We ran r2SCAN shifted to the HSE06 gap + spin-orbit coupling on Bi2Ca2CsRb (P4mm) and found that its calculated blueshift of the absorption onset from the bandgap is 0.21 eV, its energy at which direct absorption first reaches 10 per micrometre is 2.03 eV, its direct optical absorption coefficient α at λ = 589 nm is 13 per μm and its η_max of an ideal 0.5 μm thick solar cell (direct transitions only) is 26.9 %.
When ClCs2I3Pb (Immm) is calculated with r2SCAN shifted to the HSE06 gap + spin-orbit coupling, the calculated blueshift of the absorption onset from the bandgap is 0.00 eV, the energy at which direct absorption first reaches 10 per micrometre is 2.77 eV, the direct optical absorption coefficient α at λ = 589 nm is 5.7 per μm and the η_max of an ideal 0.5 μm thick solar cell (direct transitions only) is 27.8 %.